Simulation summary

A Ga atom (bonded to 4 O; 3.15 Å from the defect) at an O vacancy holding one H (charge -1; as H on metal; the missing O was bonded to 3 In; nearest metals In at 2.0 Å, In at 2.2 Å, In at 2.3 Å, Ga at 3.2 Å and Zn at 3.6 Å) in low-density a-InGaZnO₄ (ρ = 4.75 g/cm³) was studied in LAK on r2SCAN geometries (remark: such values missed their lab check; a learned potential made the glass; it may ionize in a larger cell; metals trap two of the electrons, and in HSE06 such forms are almost never as stable as charge +1), where its gallium-71 quadrupolar coupling C_Q equals -14.9 MHz.